At the MS0 level, the (100) surface of Pd2CuAl [I4/mmm] (8.0 Å film) (remark: doubtful) shows a DOS within ~0.2 eV of EF of 0.388 states/eV per atom.
At the PET-OMat-S (machine-learned potential) level, a neutral Se monovacancy (v_Se) (site 3 of 4) in VMoS2Se2 [Pm] (24-atom cell, from the pure elements) (remark: doubtful: it includes the strain energy of another functional's geometry) shows a formation enthalpy of 1.72 eV.
According to r2SCAN, a neutral Au antisite on the Al site (Au_Al) in intermetallic AuAg4Al [Cmmm] (36-atom cell) has an average outward relaxation of the first-neighbor shell around the defect of 0.036 angstrom and a max. displacement of host atoms of 0.094 angstrom.
At the r2SCAN level, an Al atom occupying a Mg lattice site (Al_Mg) in intermetallic MgNbGa2 [P4/mmm] (1 in 8) shows a DOS within ~0.4 eV of EF of 0.486 states/eV per atom.
According to AM05, Sc10Sb3Te3 [P-62m] has a DOS within ~0.4 eV of EF of 0.829 states/eV per atom.
According to MACE-MPA-0 (machine-learned potential), a S atom occupying a Te lattice site (S_Te) (next to 1 Hg and 3 Mg) in Hg3MgSeTe3 [R3m] (1 in 12) has a substitution energy of -0.56 eV.
At the vdW-DF-cx level, intermetallic Pd4Au(001) [Immm] (20.8 Å film) shows a DOS within ~0.2 eV of EF of 1.922 states/eV per atom.
At the PBEsol level, inverse Heusler CoFe2Ge shows a Debye temperature ΘD from the average sound velocity of 464.4 K.
At the OFR2 level, a Bi atom occupying a Sn lattice site (Bi_Sn) in intermetallic BaAuSn [P6_3/mmc] (1 in 8) (remark: doubtful: it includes the strain energy of another functional's geometry) shows a substitution energy of -0.43 eV.
At the HISS+SOC level, a (0001) film of Ca (about 13 Å thick, with Cd for the outermost Ca) shows a DOS within ~0.2 eV of EF of 0.704 states/eV per atom.
According to PET-MAD-S 1.6 (machine-learned potential), intermetallic AuGa [P6_3/mmc] has a formation energy from the elements of -0.18 eV per atom.
At the PBEsol level, Mn substituting for Ir in Ti2IrSi2 [C2/m] (1 in 6) shows a substitution energy of 0.83 eV.
According to HSEsol, Zr substituting for Ti in Ti2Co3Ni [R-3m] (1 in 8) has a spin polarization ratio near the Fermi energy of -19.79 %, a total spin magnetic moment of the cell of 9.719 Bohr magnetons and a largest atomic spin magnetic moment of 1.906 Bohr magnetons.
At the r2SCAN level, an Al atom occupying a vanadium lattice site (Al_V) in L12 Co3V (1 in 8) shows a DOS within ~0.4 eV of EF of 0.866 states/eV per atom.
According to r2SCAN, a (010) film of Ba2Ag2Sn (about 13 Å thick (on the ordered crystal's own axes)) has an electron work function of 2.76 eV.
According to r2SCAN, MgAg2GeS4 [Pmn21] has a calculated largest Eg near the Fermi energy of 1.532 eV and a calculated energy separation between the highest filled and lowest empty states of 1.532 eV.